Simulation summary

monoclinic Sr$_2$CaSnTe$_4$ (No. 10) by vdW-DF → computed bandgap 1.9 eV
monoclinic ZrTe$_3$ (zirconium tritelluride) (No. 11), two-dimensional structure, 1 ML by r²SCAN+D3(BJ) → computed bandgap 0.0 eV [expt.: bulk ZrTe3 (monoclinic, P21/m): band gap 0 eV (a metal, no gap)]